[r2SCAN+rVV10] pristine Mo(110), reaction Mo(NMe2)4 → Mo(NMe2)3* + NMe2* (Mo(NMe2)4 = tetrakis(dimethylamido)molybdenum) at a full inhibitor layer of acetic acid (bound by AcOH → C2H3O* + O* + ½ H2; 3.9 per nm²), surface cell area 1.54 nm² (remark: the inhibitors move aside, over an unknown barrier): Bader charge of the reacting N atom at the transition state = -1.19 e
[r2SCAN+rVV10] pristine Ru(0001), reaction [C6H17N2Si]* + Ru(dmbd)(CO)3 → [C6H17N2Si]Ru(dmbd)(CO)2* + CO (Ru(dmbd)(CO)3 = tricarbonyl(2,3-dimethylbutadiene)ruthenium) at a full inhibitor layer of bis(dimethylamino)dimethylsilane (bound by SiMe2(NMe2)2 → SiC6H17N2* + ½ H2; 1.9 per nm²), surface cell area 1.57 nm² (remark: an unconfirmed saddle): Bader charge of the reacting N atom at the transition state = -1.46 e, Bader charge of the reacting Ru atom at the transition state = 0.86 e, Bader charge of the reacting C atom at the transition state = 1.06 e